{"formula": "ZnMoO4", "sg": "P-1", "xc": "r2SCAN+U", "formation energy [eV/atom]": -1.89, "measured": "formation enthalpy = -1139.7 kJ/mol"}
{"formula": "TcGaGe", "sg": "I4/mmm", "xc": "r2SCAN meta-GGA", "net magnetic moment [μB/atom]": 0.00}
{"formula": "CaInI3", "sg": "Cmcm", "xc": "DD-r2SCANH with spin-orbit coupling", "excess of the least direct gap over the band gap by DD-r2SCANH [eV]": 0.14}
{"formula": "beta-WB", "sg": "Cmcm", "case": "isolated Cu solute atom", "xc": "r2SCAN meta-GGA", "heat of solution of Cu [eV]": 0.97, "heat of solution of Cu at saturation [eV]": 0.97, "change of volume by one atom of Cu [Å³]": -2.0, "excess of the heat at saturation over that from the element [eV]": 0.00}
{"formula": "ZnBeTe₂", "sg": "P-4m2", "xc": "DD-RSH-CAM with spin-orbit coupling", "computed excess of the least direct gap over the band gap by DD-RSH-CAM [eV]": 0.14}
{"formula": "MgSnO₃", "sg": "Cmcm", "xc": "r2SCAN+rVV10", "volume [Å³/atom]": 10.7}
{"formula": "WC-type VN", "case": "(10-11) surface", "xc": "r2SCAN meta-GGA", "surface energy [J/m2]": 3.28}
{"formula": "ordered Mg₀.₅Cd₀.₅SnAs₂", "sg": "I-4", "case": "zinc-on-tin substitution (ZnSn)", "xc": "the study of a defect (r2SCAN+rVV10, against HSE06's band edges)", "defect's formation energy in mid-gap, under the growth that favours it [eV]": 1.57, "defect's formation energy in mid-gap on its cheapest site, under the growth that favours it [eV]": 1.57}
{"formula": "V3W", "sg": "Cmmm", "xc": "r2SCAN meta-GGA", "volume [Å³/atom]": 13.9}
{"formula": "CsHoCdTe₃", "sg": "Cmcm", "xc": "r2SCAN+rVV10", "density [g/cm³]": 5.97, "energy above competing phases [meV/atom]": -19, "measured": "density = 5.977 g/cm³ (orthorhombic, calculated from X-ray cell)"}
{"formula": "Sr₅Nb₅O₁₇", "sg": "Pnnm", "xc": "r2SCAN meta-GGA", "net magnetic moment [μB/atom]": 0.00}
{"formula": "NiTi5Nb18O36", "sg": "P3", "xc": "r2SCAN+U", "remark": "the magnetic order is undecided", "net magnetic moment [μB/atom]": 0.00}
{"formula": "HfTi2Ge", "sg": "P42/n", "xc": "r2SCAN meta-GGA", "formation energy [eV/atom]": -0.48}
{"formula": "MgRuO4", "sg": "P2/c", "case": "neutral O vacancy", "xc": "r2SCAN meta-GGA", "change of the net moment by a vacancy [μB]": 0.08}
{"formula": "ordered Mg₀.₇₅Zn₀.₂₅Se", "sg": "I-42m", "xc": "r2SCAN+rVV10", "volume [Å³/atom]": 25.1}
{"formula": "Sc₅Rh₂Al₄", "sg": "Pbam", "case": "(100) surface", "xc": "r2SCAN meta-GGA", "work function [eV]": 3.58}
{"formula": "BaCaGa4O8", "sg": "Imm2", "xc": "r2SCAN meta-GGA", "net magnetic moment [μB/atom]": 0.00}
{"formula": "ErBi2O4I", "sg": "P4/mmm", "xc": "r2SCAN meta-GGA", "density [g/cm³]": 8.82, "energy above competing phases [meV/atom]": -48}
{"formula": "Li₂Si₃O₇", "sg": "Pbcm", "case": "(001) surface", "xc": "r2SCAN+rVV10", "semilocal electron affinity [eV]": 0.91, "semilocal ionisation energy [eV]": 6.84}
{"formula": "Mn₃Al₂B₂", "sg": "Cmmm", "case": "(150) surface", "xc": "r2SCAN meta-GGA", "work function [eV]": 4.94}
{"formula": "NbMnB₃", "sg": "Cmcm", "xc": "DFT (PBEsol)", "net magnetic moment [μB/atom]": 0.00}
{"formula": "Dy2Co2Ga", "sg": "Immm", "xc": "revTPSS", "remark": "4f moments left out; the magnetic order is undecided", "largest atomic moment [μB]": 0.49, "magnetisation [T]": 0.00, "size of the spin polarisation at Fermi level [%]": 0.00, "lead of parallel spins over the best other order [meV per magnetic atom]": -5}
{"formula": "CuCd2InS4", "sg": "I-4", "xc": "r2SCAN meta-GGA", "binding energy of a hydrogen-like donor [meV]": 14.4, "orbital radius of a hydrogen-like donor [Å]": 47.5, "static permittivity that screens a point charge": 10.5}
{"formula": "CrCo₆Ga₅", "sg": "Cmmm", "case": "(100) surface, slab: large", "xc": "r2SCAN meta-GGA", "adsorption energy of S by r2SCAN [eV]": -2.31}
{"formula": "IrTe₂", "sg": "C2/m", "case": "(20-1) surface", "xc": "RPBE", "adsorption energy of OOH by RPBE [eV]": 3.876}
{"formula": "HfZr₂N₄", "sg": "Pnma", "xc": "a search for surface states (r2SCAN)", "computed semilocal surface band gap [eV]": 0.20}
{"formula": "SrBiFeTiO6", "sg": "P21", "xc": "r2SCAN+U", "largest atomic moment [μB]": 3.97, "magnetisation [T]": 0.00, "lead of parallel spins over the best other order [meV per magnetic atom]": -15}
{"formula": "Zn₂SiO₄", "sg": "R-3", "case": "boron-on-silicon substitution (BSi)", "xc": "the study of a defect (r2SCAN, along one configuration coordinate)", "width of the defect's emission band at half its height, at 300 K [eV]": 0.70, "defect's Huang-Rhys factor": 13.1}
{"formula": "Be₁₅RuO₁₆", "sg": "Cm", "xc": "r2SCAN meta-GGA", "volume [Å³/atom]": 7.3}
{"formula": "La", "sg": "Im-3m", "case": "(100) surface", "xc": "r2SCAN meta-GGA", "work function [eV]": 2.65, "measured": "La (phase not stated): work function = 3.3 eV (thermionic)"}
{"formula": "Ti₂HgN", "sg": "P6₃/mmc", "case": "(0001) surface", "xc": "DFT (PBEsol)", "surface energy [J/m2]": 1.83}
{"formula": "Bi₂₅O₃₈", "sg": "P1", "xc": "r2SCAN meta-GGA", "remark": "the magnetic order is undecided", "largest atomic moment [μB]": 0.26, "magnetisation [T]": 0.01, "lead of parallel spins over the best other order [meV per magnetic atom]": 0.0}